{"compound": "MnAl6Sn2", "space_group": "P-62m", "method": "r2SCAN meta-GGA", "magnetization M [Bohr magnetons per atom]": 0.1}
{"compound": "In2Ga2SSe3", "space_group": "Pm", "system": "biaxially strained by -3.6% in the (001) plane", "method": "HSE06+D3", "calculated Eg [eV]": 2.3}
{"compound": "CH4N2Te", "space_group": "Pnma", "method": "mBJ", "calculated minimum direct energy gap [eV]": 3.599}
{"compound": "Mg2TiVIr2Zn2", "space_group": "P-4m2", "method": "r2SCAN+SOC", "ΔEf [eV/atom]": -0.4}